First-principles data

polar orthorhombic (Pca21) Hf0.5Zr0.5O2 with La on 6.25% of the cation sites and compensating vacancies on 1.56% of the O sites, (111) layer under equibiaxial strain of -2%, one Hf15Zr15La2O63 special quasi-random cell, domain-wall-free switching through Pbcm with oxygen displaced across the cation layers / r2SCAN (remark: the same calculation in r2SCAN+rVV10 missed its lab check; real films switch at far lower fields) / intrinsic coercive field from the path's steepest slope (forward): 15.5 MV/cm / intrinsic coercive field from the path's steepest slope (backward): 15.5 MV/cm
polar orthorhombic (Pca21) ZrO2 with Gd on 3.12% of the cation sites and F on 1.56% of the anion sites, stress-free, one quasi-random Zr31GdO63F cell, uniform polarization reversal through the tetragonal structure / r2SCAN+rVV10 (remark: this method missed its lab check; real films switch at far lower fields) / intrinsic coercive field from the path's steepest slope (forward): 10.2 MV/cm / intrinsic coercive field from the path's steepest slope (backward): 10.2 MV/cm
polar orthorhombic (Pca21) ZrO2 with Ba on 3.12% of the cation sites and compensating vacancies on 1.56% of the O sites, biaxially strained (+1%) (001) film, single Zr31BaO63 SQS, coherent polarization reversal by exchange of the polar and nonpolar spacer layers / LDA (remark: the same calculation in r2SCAN+rVV10 missed its lab check; real films switch at far lower fields) / intrinsic coercive field from the path's steepest slope (forward): 16.3 MV/cm / intrinsic coercive field from the path's steepest slope (backward): 10.0 MV/cm
wz-ZnO with a cation-site Sr concentration of 25%, no applied stress, one quasirandom Zn36Sr12O48 supercell, single-domain homogeneous reversal by way of the h-BN-type structure / r2SCAN+rVV10 (remark: this method missed its lab check; real films switch at far lower fields) / intrinsic coercive field from the path's steepest slope (forward): 20.0 MV/cm / intrinsic coercive field from the path's steepest slope (backward): 19.5 MV/cm
wurtzite-structure AlN containing 6.25 at.% zinc and 2.08 at.% tungsten relative to total cations, no applied stress, one quasirandom Al44Zn3WN48 supercell, single-domain homogeneous reversal by way of the h-BN-type structure / r2SCAN+rVV10 (remark: this method missed its lab check; real films switch at far lower fields) / intrinsic coercive field from the path's steepest slope (forward): 27.8 MV/cm / intrinsic coercive field from the path's steepest slope (backward): 28.7 MV/cm
polar orthorhombic (Pca21) HfO2 with Sr on 6.25% of the cation sites and compensating vacancies on 3.12% of the O sites, no applied stress, Hf30Sr2O62 quasirandom supercell (one configuration), homogeneous reversal via polar-spacer layer interchange / LDA (remark: the same calculation in r2SCAN+rVV10 missed its lab check; real films switch at far lower fields) / intrinsic coercive field from the path's steepest slope (forward): 8.1 MV/cm / intrinsic coercive field from the path's steepest slope (backward): 3.8 MV/cm
wz-GaN with a cation-site Sc concentration of 33.3%, no applied stress, one quasirandom Ga32Sc16N48 supercell, single-domain homogeneous reversal by way of the h-BN-type structure / r2SCAN (remark: the same calculation in r2SCAN+rVV10 missed its lab check; real films switch at far lower fields) / intrinsic coercive field from the path's steepest slope (forward): 20.3 MV/cm / intrinsic coercive field from the path's steepest slope (backward): 20.3 MV/cm
wurtzite-structure AlN containing 8.33 at.% calcium and 8.33 at.% germanium relative to total cations, no applied stress, one quasirandom Al40Ca4Ge4N48 supercell, single-domain homogeneous reversal by way of the h-BN-type structure / PBEsol (remark: the same calculation in r2SCAN+rVV10 missed its lab check; real films switch at far lower fields) / intrinsic coercive field from the path's steepest slope (forward): 28.3 MV/cm / intrinsic coercive field from the path's steepest slope (backward): 28.1 MV/cm
polar orthorhombic (Pca21) HfO2 with Mg on 6.25% of the cation sites and compensating vacancies on 3.12% of the O sites, stress-free, one quasi-random Hf30Mg2O62 cell, uniform polarization reversal through the tetragonal structure / r2SCAN+rVV10 (remark: this method missed its lab check; the tetragonal structure is distorted; real films switch at far lower fields) / intrinsic coercive field from the path's steepest slope (forward): 14.7 MV/cm / intrinsic coercive field from the path's steepest slope (backward): 12.9 MV/cm
polar orthorhombic (Pca21) HfO2 with Co on 3.12% of the cation sites and compensating vacancies on 1.56% of the O sites, zero external stress, single Hf31CoO63 SQS cell, concerted ferroelectric switching by O migration across the cation layers via Pbcm / PBEsol (remark: the same calculation in r2SCAN+rVV10 missed its lab check; real films switch at far lower fields) / intrinsic coercive field from the path's steepest slope (forward): 17.2 MV/cm / intrinsic coercive field from the path's steepest slope (backward): 17.2 MV/cm
Pca2₁ Hf0.5Zr0.5O2 with Y on 12.5% and Nb on 12.5% of the cation sites, no applied stress, one quasirandom Hf12Zr12Y4Nb4O64 supercell, single-domain homogeneous reversal by way of the T phase (P4_2/nmc) / PBEsol (remark: the same calculation in r2SCAN+rVV10 missed its lab check; real films switch at far lower fields) / intrinsic coercive field from the path's steepest slope (forward): 9.1 MV/cm / intrinsic coercive field from the path's steepest slope (backward): 10.2 MV/cm
Pca2₁ ZrO2 with Sc on 3.12% and Ta on 3.12% of the cation sites, no applied stress, one quasirandom Zr30ScTaO64 supercell, single-domain homogeneous reversal by way of the T phase (P4_2/nmc) / LDA (remark: the same calculation in r2SCAN+rVV10 missed its lab check; real films switch at far lower fields) / intrinsic coercive field from the path's steepest slope (forward): 11.1 MV/cm / intrinsic coercive field from the path's steepest slope (backward): 11.3 MV/cm